First-principles data

Within r²SCAN+rVV10, the 180° polarization domain wall on (21-30) in wurtzite-structure BN (an IDB* with a kink every 2½ cells, whose step moves those kinks) is found to have a mean bond length of B (inside a domain) of 1.563 Å, a mean bond length of B (at the wall) of 1.557 Å and a mean bond length of B (at the moving wall's transition state) of 1.552 Å.